DFT results

rVV10+SOC run on BaMg2Te2S (space group Imm2) (remark: doubtful: it includes the strain energy of another functional's geometry) finished: enthalpy of mixing ΔH_mix from the Immm end members BaMg2S3 and BaMg2Te3 = 34.80 meV atom⁻¹
rVV10+SOC run on Ba2Mg4Te5S (space group C2) (remark: doubtful: it includes the strain energy of another functional's geometry) finished: enthalpy of mixing ΔH_mix from the Immm end members BaMg2S3 and BaMg2Te3 = 16.54 meV atom⁻¹